First-principles data

r²SCAN+U predicts that CoO2H in #58 (spin-unpolarized) has a density of 5.61 g/cm³. In experiments on CoO2H (R-3m), the density is 4.6 g/cm³.
r²SCAN+rVV10 gives BaIn2Te4 in #40 a density of 5.43 g/cm³, an energy above competing phases of 11 meV/atom and a cohesive energy of 3.45 eV/atom.
r²SCAN gives NaOH·H2O in Cc a density of 1.79 g/cm³ and a cohesive energy of 3.55 eV/atom. As measured, NaOH(H2O) (Pbca) has a density of 1710 kg/m³.
r²SCAN+D4 predicts that LiCd2BrCl4 in #164 has a density of 3.82 g/cm³ and an energy above competing phases of 18 meV/atom.
r²SCAN predicts that Th2Re2Si2C in C2/m has a density of 11.57 g/cm³, an energy above competing phases of -78 meV/atom, a cohesive energy of 6.93 eV/atom and a states at Fermi level of 0.27 per eV per atom.
r²SCAN+rVV10 gives Ga7As5Se2Br2 in #44 a density of 4.98 g/cm³ and a cohesive energy of 3.39 eV/atom.
r²SCAN+rVV10 gives SbTeI in #12 a density of 5.84 g/cm³, an energy above competing phases of -27 meV/atom and a cohesive energy of 2.51 eV/atom. In the lab, SbTeI (orthorhombic) shows a density of 5.96 g/cm³ (X-ray density).
r²SCAN+rVV10 predicts that monoclinic RbH2PO4 in #11 has a density of 3.01 g/cm³, an energy above competing phases of 11 meV/atom and a cohesive energy of 4.54 eV/atom. When RbH2PO4 (I-42d) is measured, the density is 2.805 g/cm³ (single crystal).
GGA-PBE predicts that CaPd4In3 in #229 has a density of 8.97 g/cm³, an energy above competing phases of 22 meV/atom, a cohesive energy of 3.53 eV/atom and a states at Fermi level of 0.45 per eV per atom.
r²SCAN predicts that Mg3Br5F in #157 has a density of 3.43 g/cm³, an energy above competing phases of 64 meV/atom and a cohesive energy of 3.41 eV/atom.
GGA-PBEsol predicts that CsAgO in #63 has a density of 4.88 g/cm³. Experimentally, CsAgO (KAgO type, I-4) has a density of 5.26 g/cm³ (X-ray density).
r²SCAN predicts that ScFeGa4Si in P4/mmm has a density of 6.10 g/cm³, an energy above competing phases of 118 meV/atom, a cohesive energy of 3.80 eV/atom and a states at Fermi level of 0.33 per eV per atom.